DFT results

Compound, Space group, System, lab value, Theory, Calculated band gap [eV]
SnCaSe2, P4/mmm, -, -, HSE, 0.00
(110)-oriented TaN surface, I41md, 13.3 Å film, "bulk TaN (ε, hexagonal, P-62m): band gap 0 eV (a metal, no gap)", HISS+SOC, 0.78
(010)-oriented WTaSi surface, Ima2, 9.0 Å film, -, GGA-PBEsol, 0.00
In4Pd8Ti6ZrHfSb4, C2, -, -, HSE, 0.69
ZrHfS2Se2, C2/m, "2D sheet, 5 layers", -, rev-vdW-DF2, 0.64
CoPt8, I4/mmm, "(100) surface, 4.1 Å film", -, HSE, 0.00
(100)-oriented K5HBr4 surface, I4/mmm, 9.2 Å film, -, HSE, 3.81
Bi2Mg3, -, "(0001)-oriented film, about 14 Å thick, with Sb for the outermost Bi", -, HSE12s, 0.66
(11-20)-oriented Ca2SrN2 surface, P-3m1, 9.8 Å film, -, HSE, 1.34
CdCs2GeS2O2, C2, -, -, HSE, 3.10
(110)-oriented Al4NiRh2Ru surface, P4mm, 4.2 Å film, -, HSE, 0.00
MoLaN3, P21/m, -, -, GGA-PBEsol, 1.27
(11-20)-oriented Nb3ZrCN3 surface, P3m1, 6.1 Å film, -, r2SCAN+SOC, 0.00
(010)-oriented ordered In0.8Al0.2N surface, Cm, 5.1 Å film, -, r2SCAN+D3(BJ), 0.72
SnSi6Ge5, P1, -, -, HSE, 0.81
(100)-oriented B19 RhMo surface, -, 6.6 Å film, "bulk RhMo (phase not stated): band gap 0 eV (a metal, no gap)", HSE, 0.00